Crystal	System	Functional	Remark	Result
MoCl4* + SiI3* → MoCl3* + SiClI3* on Si-terminated h-MoSi2(10-11)	-	rev-vdW-DF2	this method puts whole depositions too far uphill; the surface itself rearranges; an adsorbate has partly split	reaction energy with each species adsorbed separately 0.41 eV
reaction Si(CH3)2(CHCH2)* → Si(CH3)2* + CH2CH* on Al/Cu-terminated θ-CuAl2(101)	-	RPBE//rev-vdW-DF2	not checked against measurements	reaction energy with each species adsorbed separately -0.02 eV
elementary step Mo(NH2)Br4* + H* → Mo(NH2)Br3* + HBr* on β-Mo2N(001) with mixed Mo/N termination	-	optB88-vdW//rev-vdW-DF2	this method puts whole depositions too far uphill	reaction energy with each species adsorbed separately 1.26 eV
cyclo[C(O)CCHCHCCCH2CH2]_ad → CHCHCC(O)CH2CH2CC_ad on the (100) surface of Ir	-	optB88-vdW//rev-vdW-DF2	not checked against measurements	reaction energy with each species adsorbed separately -0.69 eV
amorphous La2Si2O7	reaction La-O + H2S → La-SH + H-O of one molecule with one La-O bond, at one 2.64 Å bond picked for a low transition state and for a low product, with the attacked La bonded to 9 O, and the leaving O to 3 La at angles of 95° and 138° to the bond	PBE0-D3(BJ) on r²SCAN+rVV10 geometries	the same calculation in r2SCAN+rVV10 missed its lab check on reaction energies; a learned potential made the glass; other bonds change too; the search is unsure in glasses with a metal; the attacked bond doesn't fully break	energy change on reaction, starting from the free gas and the gas-free glass (negative when favoured) -1.30 eV
the reaction SiH4* → SiH3* + H* on Si-terminated NiSi2(111) precovered with 7.8 Cl per nm²	1.15 nm² cell	r²SCAN+rVV10//rev-vdW-DF2	not checked against measurements; the surface itself rearranges; the layer rearranges into a higher form than its reference, and a lower one may exist	reaction energy with each species adsorbed separately 1.01 eV
Ge(100)-(2×1) fully covered by OH–Ge–Ge–H dimers, all oriented the same way within the row	etch step (*Ge)2(*GeH)Ge(OH) + HBr(g) → (*Ge)(*GeH)GeBr(OH) + *GeH (HBr breaking the Ge-Ge back bond), at the Ge that starts bonded to O at 1.80, Ge at 2.44, Ge at 2.45 and Ge at 2.52 Å, whose 2.44 Å bond breaks, 1.28 nm² cell	r²SCAN+rVV10	not checked against measurements	ΔE (separated reactants → product) -0.45 eV
surface step CoH* + H* → Co* + H2* on a CoSi2(110) surface terminated by both Co and Si	-	optB88-vdW//rev-vdW-DF2	this method puts whole depositions too far uphill	reaction energy with each species adsorbed separately -0.04 eV
the reaction SiH2I2* → SiH2I* + I* on Co/Si-terminated CoSi(100) precovered with 5.1 I per nm²	1.17 nm² cell	optB88-vdW//rev-vdW-DF2	not checked against measurements; it may split as it lands; the layer rearranges into a higher form than its reference, and a lower one may exist; the search may have missed a lower arrangement of the layer	reaction energy with each species adsorbed separately 1.17 eV
H2* → 2 H* on Al/Ni-terminated NiAl(110) at 8.5 CH3 nm⁻² precoverage	0.94 nm² cell	r²SCAN+rVV10//rev-vdW-DF2	not checked against measurements	reaction energy with each species adsorbed separately -0.51 eV
reaction Al(CH3)2(Cp)* → Al(CH3)2* + (Cp)* on Al/Ru-terminated RuAl(110)	-	r²SCAN+rVV10//rev-vdW-DF2	this method puts whole depositions too far uphill; an adsorbate's ring lies on the surface, and has nearly left its metal; the slab's lower magnetic state isn't used	reaction energy with each species adsorbed separately -0.28 eV
the reaction Sc(Me-amd)Cp2* → Sc(CH3NC(CH3)NCH2)Cp2* + H* on Sc/Si-terminated ScSi(010) (axes c < a < b)	Me-amd: N,N'-dimethylacetamidinate	optB88-vdW//rev-vdW-DF2	this method puts whole depositions too far uphill; an adsorbate's ring lies on the surface, and has nearly left its metal	reaction energy with each species adsorbed separately 0.07 eV
non-crystalline GeS2	reaction Ge-S + HCl → Ge-Cl + H-S of one molecule with one Ge-S bond, at one 2.21 Å bond picked as typical, with the attacked Ge bonded to 4 S, and the leaving S to 2 Ge at an angle of 98° to the bond	rev-vdW-DF2 on r²SCAN+rVV10 geometries	the same calculation in r2SCAN+rVV10 missed its lab check on reaction energies; a learned potential made the glass; other bonds change too	energy change on reaction, starting from the free gas and the gas-free glass (negative when favoured) 0.02 eV
reaction of adsorbed CH3OH with adsorbed Cl to give adsorbed CH3O and adsorbed HCl on Mo(110) pre-covered with 5.3 Cl atoms per nm²	1.12 nm² cell	optB88-vdW//rev-vdW-DF2	not checked against measurements; the layer rearranges into a higher form than its reference, and a lower one may exist; an adsorbed state may be short-lived	reaction energy with each species adsorbed separately 0.71 eV
the reaction cyclo[C(CO)CHCHCHCH]* → cyclo[C(CO)CCHCHCH]* + H* on Pt(111)	-	rev-vdW-DF2	not checked against measurements	reaction energy with each species adsorbed separately 0.65 eV
the reaction Ti(CH3NCH2)(N(CH3)2)2(Cp)* → Ti(N(CH3)2)2(Cp)* + CH3NCH2* on Si-terminated TiSi(210) (axes b < c < a)	-	r²SCAN+rVV10//rev-vdW-DF2	this method puts whole depositions too far uphill	reaction energy with each species adsorbed separately -1.38 eV
conversion of adsorbed N2O to adsorbed N2 plus adsorbed oxygen on Ru(0001) covered beforehand by 1.3 hfac per nm²	1.59 nm² cell, hfac: hexafluoroacetylacetonate	rev-vdW-DF2	not checked against measurements	reaction energy with each species adsorbed separately -3.00 eV
the reaction SiI2OCH3* → SiIOCH3* + I* on Si-terminated HfSi(210) (axes b < c < a)	-	RPBE//rev-vdW-DF2	not checked against measurements	reaction energy with each species adsorbed separately -0.18 eV
Al–CH3CH(CH2)CH3 bond cleavage in Al(CH3CH(CH2)CH3)Cl2* to AlCl2* + CH3CH(CH2)CH3* on the Al-terminated (110) surface of D023-ZrAl3	-	RPBE//rev-vdW-DF2	this method puts whole depositions too far uphill	reaction energy with each species adsorbed separately 0.13 eV
non-crystalline Si4O5N2	reaction Si-O + H2 → Si-H + H-O of one molecule with one Si-O bond, at one 1.62 Å bond picked as typical, with the attacked Si bonded to 3 O and 1 N, and the leaving O to 2 Si at an angle of 124° to the bond	r²SCAN+rVV10	this method missed its lab check on reaction energies; a learned potential made the glass; the attacked bond doesn't fully break	energy change on reaction, starting from the free gas and the gas-free glass (negative when favoured) 2.01 eV
fluorinated beta-Ga2O3(010), 11.6 F/nm²	ligand transfer F* + SiF3Cl → Cl* + SiF4, which hands Cl to a top Ga atom (originally bonded to 3 F and 2 O), 1.37 nm² cell	HSE06-D3(BJ)//r²SCAN+rVV10	not checked against measurements; the ligand ends on another atom; the surface is metastable, as it has a lower form	E_rxn, isolated reactants to isolated products -0.94 eV
elementary step CHCHCCHCHCHCC* + * → CHCCHCHCHCC* + CH* on Rh(100)	-	r²SCAN+rVV10//rev-vdW-DF2	not checked against measurements	reaction energy with each species adsorbed separately -0.61 eV
Si0.5Ge0.5(100)-2×1 with one Cl saturating the dangling bond of each dimer atom	etch step (*Si)GeCl3 + *Ge-Cl → *Si + *Ge + GeCl4(g) (GeCl4 leaving, with a neighbour's Cl; once the site has reacted with 2 Cl2), at the Ge that starts bonded to Cl at 2.18, Cl at 2.18, Cl at 2.19, Cl at 2.78 and Si at 2.53 Å, whose 2.53 Å bond breaks, 1.22 nm² cell	r²SCAN+rVV10	not checked against measurements; includes the strain of a crowded layer; may include the relief of strain in an etched pit; one random arrangement of the alloy	reaction energy to the adsorbed final state, before desorption -0.77 eV
Si(100)-(2×1):Cl with one Cl on each dimer atom	etch step (*Si)2(*SiCl)SnCl + Cl(g) → Sn-Cl-Si, with the radical bridging the two atoms whose bond has parted (Cl• breaking the Sn-Si back bond, from the Sn side; Sn in place of the reacting Si atom), 1.18 nm² cell	HSE06-D3(BJ)//r²SCAN+rVV10	not checked against measurements; other bonds change too; without the halogen atom's spin-orbit coupling	ΔE_rxn (separated reactants → product) -1.13 eV
reaction Ti(N(CH3)2)2Cl2* + H* → Ti(N(CH3)2)Cl2* + HN(CH3)2* on Si-terminated C49-TiSi2(021) (axes a < c < b)	-	RPBE//rev-vdW-DF2	this method puts whole depositions too far uphill	reaction energy with each species adsorbed separately -0.42 eV
reaction SiCl* + H* → HCl* + Si* on Ni/Si-terminated NiSi(010) (axes b < a < c)	-	r²SCAN+rVV10//rev-vdW-DF2	not checked against measurements	reaction energy with each species adsorbed separately 1.74 eV
*CH3CHCH → *CH3CCH + *H on Ni2Al3(10-11) (Al-terminated)	-	rev-vdW-DF2	not checked against measurements	reaction energy with each species adsorbed separately -0.33 eV
pristine Ti(0001) surface	reaction SiMe3(NMe2) → SiMe3* + NMe2* (dissociative adsorption), 1.19 nm² cell	RPBE//r²SCAN+rVV10	not checked against measurements; its electronic state is in doubt; r2SCAN+rVV10's magnetism here may be an artefact	reaction energy ΔE, separated reactants → product -0.21 eV; energy change from the separated reactants to the product, at the best site located -0.28 eV
Hf(NH)F3(ad) → Hf(HF)NF2(ad) on HfN(100) (Hf/N-terminated)	-	rev-vdW-DF2	this method puts whole depositions too far uphill	reaction energy with each species adsorbed separately 2.98 eV
amorphous SiO2 (densified)	reaction Si-O + HCl → Si-Cl + H-O of one molecule with one Si-O bond, at one 1.65 Å bond picked for a low transition state, with the attacked Si bonded to 4 O, and the leaving O to 2 Si at an angle of 116° to the bond	r²SCAN on r²SCAN+rVV10 geometries	the same calculation in r2SCAN+rVV10 missed its lab check on reaction energies; the glass is a bond-switching model	energy change on reaction, starting from the free gas and the gas-free glass (negative when favoured) 0.67 eV
Mo3Si(110) surface reaction MoO2* → MoO* + O* (Si-terminated slab, 14.8 at./nm² of preadsorbed Si)	1.35 nm² cell	rev-vdW-DF2	this method puts whole depositions too far uphill; the surface itself rearranges; a ligand has nearly left the adsorbed molecule; an adsorbed state may be short-lived; the layer has a lower arrangement that the search missed	reaction energy with each species adsorbed separately -1.09 eV
monoclinic HfO2(001) hydroxylated to 7.6 bridging OH/nm²	reaction O-H* + O-GaMe2* → (O)2GaMe* + CH4 (later ligand exchange; following O-H* + GaMe3 → O-GaMe2* + CH4; the grafted Ga is bonded to two O of the surface), 1.06 nm² cell	rev-vdW-DF2//r²SCAN+rVV10	not checked against measurements; may be largely strain	E(separated products) − E(initial state) 0.32 eV; ΔE_rxn to the adsorbed products, prior to product desorption 0.11 eV; desorption energy of the gas-phase product 0.22 eV